Calculated properties

1. bixbyite In2O3 (Ia-3, cubic), Cr incorporated on the In sublattice, charge +2, spin 1/2, on the In site with 6 O at a mean 2.19 Å, about C2 symmetry, nucleus: In with 6 O at 2.10 to 2.47 Å, 3.46 Å from the atom with the most spin, mean of 2 alike: hybrid DFT (HSE06) (remark: the isotropic part lacks core polarization) ¹¹⁵In isotropic hyperfine constant 38.3 MHz, ¹¹⁵In dipolar hyperfine coupling T (A∥ = A_iso + 2T) 1.10 MHz
2. ZB InP, Au incorporated on the In sublattice, charge +1, spin 3/2, about Td symmetry, nucleus: In with 4 P at 2.55 to 2.59 Å, 4.14 Å from the atom with the most spin, mean of 12 alike: PBEsol on HSE06 geometries (remark: the ground state is unsure; a mean over unlike nuclei or directions; not a gapped ground state in this method; the isotropic part lacks core polarization) ¹¹⁵In isotropic hyperfine constant -2.94 MHz, ¹¹⁵In dipolar hyperfine coupling T (A∥ = A_iso + 2T) 2.68 MHz